[HSE06] In₃VO₇ in R3m, rhombohedral, (0001) biaxial strain, ε = +1%: calculated min. direct gap = 4.350 eV, E_strain = 0.668 meV per atom, average of the two in-plane principal stresses (tension taken as positive) = 0.945 GPa